| Compound | Space group | System | Theory | Remark | Result | lab value |
|---|---|---|---|---|---|---|
| NaCuBrI | P3m1, no. 156 | (11-20) surface plane, 8.7 Å film | DFT (r2SCAN) | - | electron affinity (EA) 2.28 eV | - |
| FeCoZn | - | (110)-oriented film, about 10 Å thick | DFT (r2SCAN) | - | work function Φ 4.94 eV | - |
| A15 Mo₃Ir | - | - | hybrid DFT (HSE06) | - | density of states within about 0.4 eV of the Fermi energy 0.883 states/eV per atom | - |
| Nb₄InC₂P | P-6m2, no. 187 | (11-20) surface plane, 4.8 Å film | DFT (PBEsol) | - | surface energy γ 2.54 J m-2 | - |
| Mn₅Rh | P-62m, no. 189 | (10-10) surface plane, 11.3 Å film | DFT (PBEsol) | doubtful: the cells may be in different spin or electronic states, so their differences needn't come from the stated change | surface energy γ 3.57 J m-2 | - |
| ordered Ge₀.₅Si₀.₅O₂ | P2₁/c, no. 14 | (001) surface plane, 7.0 Å film | DFT (r2SCAN) | - | electron affinity (EA) 3.84 eV | - |
| ordered Ga₀.₈Al₀.₂As | I-4, no. 82 | - | DFT (PBEsol) | - | calculated electronic band gap 0.69 eV | Ga0.8Al0.2As (alloy, F-43m): band gap = 1.76 eV (film, low temperature, -400 mV bias, photocurrent onset) |
| Sn3Ge7Si6 | Cm | Ga substituting for Ge (site 2 of 7), 1 in 14 | TM | doubtful: it includes the strain energy of another functional's geometry | substitutional energy 0.10 eV | - |
| PdZrSb2 | P4/nmm | (100) surface, 4.2 Å film | DFT (PBEsol) | - | density of states within about 0.2 eV of the Fermi energy 0.325 states/eV per atom | - |
| LaScPd6 | P4/mmm | - | mBEEF | - | density of states within about 0.4 eV of the Fermi energy 0.512 states/eV per atom | - |
| BaCuCrAs₂ | I-4m2, no. 119 | (100) surface plane, 6.1 Å film | hybrid DFT (HSE06) | doubtful: the cells may differ in a second way, such as a distortion that only some of them made, so their differences needn't come from the stated change | net spin moment 0.59 Bohr magnetons per atom | - |
| CaLaY₂Ru | P4/mmm, no. 123 | neutral V_Y defect (site 1 of 2), 30-atom cell, from the pure elements | PET-OMAD-S (machine-learned potential) | - | defect formation enthalpy ΔHf 1.56 eV | - |
| LaZr₂Ga₂ | I4/mmm, no. 139 | (100) surface plane, 6.4 Å film | AM05 | doubtful: it includes the strain energy of another functional's geometry | surface energy γ 1.58 J m-2 | - |
| double perovskite MgLa₂GeO₆ | - | Bi_Ge defect, 1 in 7 | DFT (r2SCAN) | - | length of lattice vector a 5.582 Å; c lattice constant 13.43 Å; average distance from the impurity site to the 6 nearest atoms 2.150 Å; volume change per atom 2.994 % | - |
| calcium fluoride | Fm-3m, no. 225 | (311) surface plane, 6.5 Å film | DFT (r2SCAN) | - | IP 8.37 eV | CaF2 (Fm-3m): ionisation energy = 11.96 eV (printed as work function, counted from valence band top) |
| ZrFe₆P₄ | P-6m2, no. 187 | - | DFT (PBEsol) | - | density of states within about 0.4 eV of the Fermi energy 0.724 states/eV per atom | - |
| ZrSn₂PtSe₈ | C2, no. 5 | free-standing 2D crystal, 2 layers | BEEF-vdW | - | IP 6.13 eV | - |
| Mg₂ZnS₂Se | Cmc2₁, no. 36 | Ga_Zn defect, 1 in 8 | BLYP | doubtful: the moment doesn't fit the electron count, so bands are partly filled on this k-mesh | total spin moment per cell 0.544 μ_B; maximum spin magnetic moment on a single atom 0.167 μ_B | - |
| KTlInTiCl₆ | R3, no. 146 | - | HISS | doubtful | calculated electronic band gap 3.64 eV | - |
| Co2Ni7 | - | (11-20) film, about 8 Å thick ({211} on the underlying cubic axes), with Cu for the outermost Ni | optB88-vdW | - | work function Φ 4.80 eV | - |
| Mg₁₄GaSn | P4/mmm, no. 123 | - | hybrid DFT (HSE06) | - | density of states within about 0.4 eV of the Fermi energy 0.353 states/eV per atom | - |
| WO2 | Fm-3m | (111) surface, 14.1 Å film | DFT (PBEsol) | - | work function Φ 3.47 eV | WO2 (P21/c): work function = 4.95 eV |
| CdPtRh₂O₆ | Cmmm, no. 65 | S_O defect (2-fold site), 1 in 24 | hybrid DFT (HSE06) | - | density of states within about 0.4 eV of the Fermi energy 0.299 states/eV per atom | - |
| SrLaCuTe3 | Cmcm | Zn substituting for Cu, 1 in 6 | r2SCAN+SOC | doubtful: it includes the strain energy of another functional's geometry | substitutional energy 0.44 eV | - |